Calculated properties

NaAgCdS2 [P3m1] was studied in r2SCAN + spin-orbit coupling, where its valence spin splitting equals 0.00 meV, its valence spin splitting coefficient α equals 0.06 eV Å and its conduction spin splitting equals 0.00 meV.
Within DFT-r2SCAN, Ti5Si2Sb [I4/mcm] is found to have a reflectance (450 nm) of 43 %, a reflectance (550 nm) of 50 %, a reflectance (633 nm) of 48 % and a reflectance (650 nm) of 48 %.
Within DFT-r2SCAN, MoWY2Si2C [Cm, no. 8] (remark: metallic, and in good metals electrons carry most of the heat) is found to have a bulk over shear modulus of 1.86, a longitudinal sound speed of 6.02 km/s, a transverse sound speed of 3.37 km/s, a mean sound speed of 3.75 km/s, a Debye temperature of 430 K and a minimum lattice thermal conductivity of 1.1 W/(m K).
Zn3ZrSc [Cmcm, no. 63] was studied in DFT-r2SCAN, where its electrons per atom (filled shells, Sc 3d) equals 2.1, its band centre from the Fermi level (filled shells, Sc 3d) equals -1.33 eV, its electrons per atom (filled shells, Zr 4d) equals 3.6, its band centre from the Fermi level (filled shells, Zr 4d) equals -1.62 eV, its electrons per atom (filled shells, Zn 3d) equals 9.9 and its band centre from the Fermi level (filled shells, Zn 3d) equals -7.20 eV.
Within DFT-r2SCAN, PtIr5Hf2 [Pbam, no. 55] is found to have a permittivity at 633 nm (ε1) of 4.2 and a permittivity at 633 nm (ε2) of 18.
SrAg4In2Al [R-3m] was studied in DFT-r2SCAN, where its quadrupole coupling size (In) equals 114 MHz, its highest NQR line (In) equals 18.9 MHz and its field gradient Vzz (Al) equals 0.04 ×10²¹ V/m².
Within r2SCAN+rVV10, Sr5Sb3F [I4/mcm, no. 140] is found to have an energy above hull of 0.0 meV/atom, a cohesive energy of 3.90 eV/atom, a density of 4.69 g/cm³ and a formation energy with spin-orbit coupling of -1.790 eV/atom.
Within DFT-r2SCAN, Ir2RhCo2Ca2B4 [Fmmm, no. 69] is found to have a reflectance (450 nm) of 40 %, a reflectance (550 nm) of 45 %, a reflectance (633 nm) of 46 % and a reflectance (650 nm) of 47 %.
Sr2Pd4PtGe3 [P-4m2] was studied in DFT-r2SCAN, where its width of hyperbolic range equals 0.00 eV and its mean interband ε2 from 800 to 2500 nm equals 30.
Ni9Mn2Ge [P4/mmm, no. 123] was studied in DFT-r2SCAN, where its mean Bader basin volume (Mn) equals 10.1 Å³, its mean Bader basin volume (Ni) equals 11.2 Å³ and its mean Bader basin volume (Ge) equals 12.4 Å³.
Within DFT-r2SCAN, Sn3Pd2Sr3 [Cmcm, no. 63] is found to have a nearest neighbours (Pd–Sn) of 2.73 Å, a nearest neighbours (Sr–Sn) of 3.29 Å and a nearest neighbours (Sr–Pd) of 3.30 Å.
Within DFT-r2SCAN, Al3Ru9B8 [P-62m, no. 189] is found to have a reflectance (450 nm) of 48 %, a reflectance (550 nm) of 47 %, a reflectance (633 nm) of 47 % and a reflectance (650 nm) of 47 %.
Within DFT-HSE06, AuZnF6 [R-3, no. 148] is found to have a calculated least direct gap of 2.39 eV and a calculated band gap with spin-orbit coupling of 2.10 eV.
Al4ZnCu3Sr2 [P-4m2, no. 115] was studied in DFT-r2SCAN, where its plasma frequency equals 5.39 eV, its rms Fermi velocity equals 6.87 ×10⁵ m/s, its resistivity times mean free path equals 12.0 ×10⁻¹⁶ Ω m², its lowest plasma frequency equals 4.49 eV, its highest plasma frequency equals 5.79 eV and its resistivity times mean free path along best axis equals 10.2 ×10⁻¹⁶ Ω m².
PtRh4Ti5 [P4/mmm, no. 123] was studied in DFT-r2SCAN, where its nearest neighbours (Ti–Rh) equals 2.63 Å and its nearest neighbours (Ti–Pt) equals 2.79 Å.
GaZn4Sc [P6/mmm, no. 191] was studied in DFT-r2SCAN, where its states at the Fermi level equals 0.34 per eV per atom.
Al4IrCeSi2 [P4/mmm, no. 123] was studied in DFT-r2SCAN, where its log moment slope with log volume equals 0.94 and its hydrostatic bulk modulus equals 107 GPa.
Within DFT-r2SCAN, Ir4BaS8 [C2/m, no. 12] is found to have a distance to the next valence band of 0.13 eV.
Within DFT-r2SCAN, V2WMn [P4/mmm] is found to have a permittivity at 633 nm (ε1) of 0.83 and a permittivity at 633 nm (ε2) of 31.
Within r2SCAN+rVV10, CdTlRbSe2 [C2/m, no. 12] is found to have a hole mass (at 11° from c) of 0.62 m_e, a hole mass (at 11° from the normal to the bc plane) of 1.6 m_e and a hole mass (along b) of 3.7 m_e.
Within r2SCAN+rVV10 shifted to the HSE06 gap, TcCs2Br5Cl [I4mm, no. 107] is found to have a refractive index at long wavelengths of 2.01, an electronic permittivity of 4.04, a refractive index at 589 nm of 2.13, a birefringence at long wavelengths of 0.050, a birefringence at 589 nm of 0.077 and a Abbe number of 8.7.
Ga4Zn2Ca3 [C2/m, no. 12] was studied in DFT-r2SCAN, where its unscreened plasma energy of free electrons equals 3.94 eV, its least unscreened plasma energy over polarisations equals 3.50 eV, its lowest plasmon equals 12.87 eV, its plasmonic quality −ε1/ε2 at 633 nm equals 0.20, its sunlight absorbed by an opaque piece equals 42 % and its daylight through a 10 nm film equals 26 %.
AlLaBaS4 [P2_1/m, no. 11] was studied in GW (G₀W₀@r2SCAN), where its calculated band gap equals 3.24 eV.
Sc3Rh4 [R-3] was studied in DFT-r2SCAN, where its bulk modulus equals 158 GPa.